FeCl<sub>2</sub>F<sub>6</sub> (R-3), at a pressure of 1.5 GPa
functional: rev-vdW-DF2
near-Fermi-level density of states (DOS, window half-width ≈ 0.2 eV): 0.560 states/eV per atom
spin polarization near E<sub>F</sub>: 96.47 %
highest spin magnetic moment among all atomic sites: 2.218 Bohr magnetons

Sn<sub>2</sub>CdNa<sub>6</sub> (C2/m), at a pressure of 2 GPa
functional: DFT (PBEsol)
near-Fermi-level density of states (DOS, window half-width ≈ 0.2 eV): 0.152 states/eV per atom

PtNp (Cmcm), (001) plane strained biaxially by +3%
functional: r2SCAN meta-GGA
near-Fermi-level density of states (DOS, window half-width ≈ 0.2 eV): 0.887 states/eV per atom
mean Fermi speed: 3.843 10⁵ m/s
spin polarization near E<sub>F</sub>: 36.30 %
highest spin magnetic moment among all atomic sites: 3.684 Bohr magnetons
energy difference ΔE with respect to the unstrained lattice: 10.59 meV atom⁻¹
average in-plane stress (tensile positive): 2.518 GPa

Cu<sub>2</sub>AgPt (P2/m)
functional: DFT (PBEsol)
near-Fermi-level density of states (DOS, window half-width ≈ 0.2 eV): 0.344 states/eV per atom
mean Fermi speed: 7.277 10⁵ m/s

AgIr (Pm-3m)
functional: DFT (PBEsol)
near-Fermi-level density of states (DOS, window half-width ≈ 0.2 eV): 1.678 states/eV per atom
mean Fermi speed: 3.431 10⁵ m/s

Fe2Sb3 (R-3c)
functional: v2-sregTM
near-Fermi-level density of states (DOS, window half-width ≈ 0.2 eV): 0.629 states/eV per atom
spin polarization near E<sub>F</sub>: -2.46 %
highest spin magnetic moment among all atomic sites: 0.881 Bohr magnetons

HfVSe2Te2 (P3m1), at 1.5 GPa
functional: r2SCAN meta-GGA
near-Fermi-level density of states (DOS, window half-width ≈ 0.2 eV): 0.493 states/eV per atom
spin polarization near E<sub>F</sub>: 67.73 %
highest spin magnetic moment among all atomic sites: 1.608 Bohr magnetons

WVB<sub>4</sub> (Pmmm), -1% strain applied along the [100] axis
functional: r²SCAN+SOC
near-Fermi-level density of states (DOS, window half-width ≈ 0.2 eV): 0.424 states/eV per atom
energy difference ΔE with respect to the unstrained lattice: 1.487 meV atom⁻¹
uniaxial stress (tension positive): -5.809 GPa

Co<sub>7</sub>Ti (P-6m2)
functional: r2SCAN meta-GGA
remark: doubtful
near-Fermi-level density of states (DOS, window half-width ≈ 0.2 eV): 0.907 states/eV per atom
spin polarization near E<sub>F</sub>: -70.53 %
highest spin magnetic moment among all atomic sites: 1.852 Bohr magnetons

Bi<sub>2</sub>In<sub>2</sub>Au<sub>5</sub> (P-3m1)
functional: MS-B86bl
near-Fermi-level density of states (DOS, window half-width ≈ 0.2 eV): 0.411 states/eV per atom

monoclinic NbTe<sub>2</sub>, (010) plane strained biaxially by +3%
functional: DFT (PBEsol)
near-Fermi-level density of states (DOS, window half-width ≈ 0.2 eV): 0.412 states/eV per atom
energy difference ΔE with respect to the unstrained lattice: 10.79 meV atom⁻¹
average in-plane stress (tensile positive): 2.400 GPa

Fe<sub>2</sub>LaSrO<sub>5</sub> (P4/mmm)
functional: HSE06 hybrid DFT
near-Fermi-level density of states (DOS, window half-width ≈ 0.2 eV): 0.064 states/eV per atom
spin polarization near E<sub>F</sub>: -100 %
highest spin magnetic moment among all atomic sites: 3.942 Bohr magnetons

InAg<sub>4</sub>Ba<sub>2</sub>Si<sub>3</sub> (P-4m2)
functional: MS-B86bl
near-Fermi-level density of states (DOS, window half-width ≈ 0.2 eV): 0.466 states/eV per atom

Ir<sub>3</sub>Nb (P6<sub>3</sub>/mmc)
functional: BEEF-vdW
near-Fermi-level density of states (DOS, window half-width ≈ 0.2 eV): 0.412 states/eV per atom

GaNi<sub>2</sub>Co<sub>2</sub>Sb (P-6m2), lattice fixed to that of Co<sub>2</sub>Au<sub>2</sub>GaSb
functional: DFT (PBEsol)
near-Fermi-level density of states (DOS, window half-width ≈ 0.2 eV): 1.107 states/eV per atom
spin polarization near E<sub>F</sub>: -29.69 %
highest spin magnetic moment among all atomic sites: 0.965 Bohr magnetons

Rh3PtCu4 (P2/m)
functional: HSE06 hybrid DFT
near-Fermi-level density of states (DOS, window half-width ≈ 0.2 eV): 0.372 states/eV per atom

rock-salt HgO (Fm-3m), at a pressure of 8 GPa
functional: MS1
near-Fermi-level density of states (DOS, window half-width ≈ 0.2 eV): 0.368 states/eV per atom
mean Fermi speed: 3.296 10⁵ m/s

Au<sub>4</sub>Pd (Immm)
functional: r²SCAN+rVV10
near-Fermi-level density of states (DOS, window half-width ≈ 0.2 eV): 0.333 states/eV per atom

Ga<sub>4</sub>Fe<sub>3</sub>Mn (P4/mmm), lattice fixed to that of MnFe<sub>3</sub>Al<sub>4</sub>
functional: HSE06 hybrid DFT
near-Fermi-level density of states (DOS, window half-width ≈ 0.2 eV): 0.308 states/eV per atom
spin polarization near E<sub>F</sub>: -45.33 %
highest spin magnetic moment among all atomic sites: 3.812 Bohr magnetons

NbTaZr (P3m1), (0001) plane strained biaxially by -2.4%
functional: WC
near-Fermi-level density of states (DOS, window half-width ≈ 0.2 eV): 1.294 states/eV per atom
mean Fermi speed: 3.114 10⁵ m/s
energy difference ΔE with respect to the unstrained lattice: 14.44 meV atom⁻¹
average in-plane stress (tensile positive): -5.204 GPa

ReSTe (P6<sub>3</sub>mc)
functional: DFT (PBEsol)
near-Fermi-level density of states (DOS, window half-width ≈ 0.2 eV): 0.783 states/eV per atom

AgNiPd<sub>6</sub> (P4/mmm), +1% strain applied along the [001] axis
functional: DFT (PBEsol)
near-Fermi-level density of states (DOS, window half-width ≈ 0.2 eV): 1.536 states/eV per atom
spin polarization near E<sub>F</sub>: -40.22 %
highest spin magnetic moment among all atomic sites: 0.761 Bohr magnetons
μ<sub>orb</sub> of the most magnetic element: 0.096 Bohr magnetons
energy difference ΔE with respect to the unstrained lattice: 0.460 meV atom⁻¹
uniaxial stress (tension positive): 1.072 GPa

PtNb2Se6 (C2/m)
functional: MS1
near-Fermi-level density of states (DOS, window half-width ≈ 0.2 eV): 0.507 states/eV per atom

Pt3SSe2Te3 (P3m1)
functional: r²SCAN+rVV10
near-Fermi-level density of states (DOS, window half-width ≈ 0.2 eV): 0.269 states/eV per atom

Al<sub>4</sub>CuAg<sub>2</sub> (R-3m)
functional: vdW-DF
near-Fermi-level density of states (DOS, window half-width ≈ 0.2 eV): 0.279 states/eV per atom

YMg<sub>5</sub> (P4/mmm)
functional: DFT (PBEsol)
near-Fermi-level density of states (DOS, window half-width ≈ 0.2 eV): 0.566 states/eV per atom

GaMnB (Cmmm)
functional: DFT (PBEsol)
near-Fermi-level density of states (DOS, window half-width ≈ 0.2 eV): 0.491 states/eV per atom
Voigt–Reuss–Hill shear modulus: 113.6 GPa
Young's modulus (Voigt–Reuss–Hill average): 282.2 GPa
ν<sub>H</sub>: 0.242
isotropic aggregate V<sub>P</sub>: 6.901 km s⁻¹
transverse sound velocity v<sub>t</sub> of the polycrystalline aggregate: 4.023 km s⁻¹

Ta4Mo (I4/m)
functional: r2SCAN meta-GGA
near-Fermi-level density of states (DOS, window half-width ≈ 0.2 eV): 0.980 states/eV per atom

HgAl4P4Te (R3m)
functional: DFT (PBEsol)
near-Fermi-level density of states (DOS, window half-width ≈ 0.2 eV): 0.074 states/eV per atom

RuCrMo<sub>2</sub>N<sub>4</sub> (P3m1)
functional: rMS-RPBEl
near-Fermi-level density of states (DOS, window half-width ≈ 0.2 eV): 0.629 states/eV per atom

V<sub>3</sub>B<sub>2</sub> (P4/mbm), (001) plane strained biaxially by +1.6%, remaining dimensions unchanged
functional: SCAN
near-Fermi-level density of states (DOS, window half-width ≈ 0.2 eV): 0.378 states/eV per atom

Mg6BiSbN (F-43m), +1% biaxial strain in the (001) plane
functional: SG4
near-Fermi-level density of states (DOS, window half-width ≈ 0.2 eV): 0.397 states/eV per atom
energy difference ΔE with respect to the unstrained lattice: 0.469 meV atom⁻¹
average in-plane stress (tensile positive): 0.337 GPa